crystal, space group, method, reflectivity at 450 nm [%], reflectivity at 550 nm [%], reflectivity at 633 nm [%], reflectivity at 650 nm [%]
TiZnAl, P-6m2, r2SCAN meta-GGA, 41, 42, 47, 48
Zr3InS, C2/m, r2SCAN meta-GGA, 45, 50, 51, 51
Cu5SnP, P4/mmm, r2SCAN meta-GGA, 44, 43, 42, 42
DyRh3B2, P6/mmm, r2SCAN meta-GGA, 47, 53, 58, 59
Y5Ga2Bi, I4/mcm, r2SCAN meta-GGA, 35, 44, 49, 50
Y3Pt2AuZn3, P-62m, r2SCAN meta-GGA, 50, 53, 45, 49
FeCo2, I4/mmm, r2SCAN meta-GGA, 59, 64, 62, 63
MgNiRuSn, F-43m, r2SCAN meta-GGA, 43, 46, 52, 54
Mg3Pd3AgZn2, P-62m, r2SCAN meta-GGA, 58, 67, 70, 70
HoRu4B4, I4_1/acd, r2SCAN meta-GGA, 53, 56, 56, 56
ZrPdAs2, P4/nmm, r2SCAN meta-GGA, 56, 56, 60, 61
Y2Pd5Au, Pbam, r2SCAN meta-GGA, 58, 55, 54, 54
Ca2Ni3Ga, P6_3/mmc, r2SCAN meta-GGA, 51, 54, 63, 64
Nb3W2Mo2, P-1, r2SCAN meta-GGA, 59, 58, 61, 62
MgZr6Zn2, C2/m, r2SCAN meta-GGA, 56, 57, 57, 56
Zr5Si2Se2, Cmce, r2SCAN meta-GGA, 43, 50, 51, 52